Simulation summary

* bare rutile-phase GeO$_2$(110) slab, top Ge atom (originally bonded to 5 O) carrying 1 acac (the surface has 1 H on its O atoms), simulation cell with a 1.43 nm² cross-section parallel to the surface: r²SCAN+rVV10 (remark: sensitive to the slab's thickness) atomic charge of Ge from Bader analysis 2.61 e, Q$_{Bader}$(ligands, total) -0.61 e, outward shift of the Ge atom 0.21 Å, minimum Ge-surface bond length 1.87 Å, number of surface atoms still bonded to the Ge atom 5